Simulation summary

Compound, Space group, Case, Functional, Remark, Binding energy (positive if they attract) (Sc_Hf(0) + Sc_Hf(+1) → Sc_Hf–Sc_Hf(+1)) [eV]
orthorhombic HfO2, Pca21, Sc_Hf–Sc_Hf, r2SCAN, the host may rearrange around Sc_Hf–Sc_Hf(+1); the host may rearrange around Sc_Hf(+1), 0.63